r2SCAN meta-GGA gives O₆Sn₃W (R3̄) a heat of formation of -1.65 eV/atom.
PBEsol, with the gap widened to HSE06's gives tolovkite (IrSSb) a high-frequency dielectric constant with the band gap corrected to the HSE06 value of 13.7 and a static dielectric constant ε_0 with a scissor correction to the HSE06 gap of 18.9.